Simulation summary

orthorhombic Hf₂Cu₂SnSiAsP [I2₁2₁2₁, No. 24] by PBEsol+SOC (remark: doubtful: it includes the strain energy of another functional's geometry) => energy of mixing from Hf2Cu2SnSiAs2 and Hf2Cu2SnSiP2 in the P-4m2 structure 4.790 meV/atom